zinc-blende SiGe (space group F-43m), at 3 GPa / r2SCANh / calculated lowest direct band-gap energy E_dir 3.041 eV
ordered AlSb0.6As0.4 (space group Cm, No. 8), under biaxial strain of +1.5% in the (001) plane / HSE06 / calculated lowest direct band-gap energy E_dir 1.957 eV / E_strain 4.201 meV per atom / average in-plane stress (tensile positive) 1.662 GPa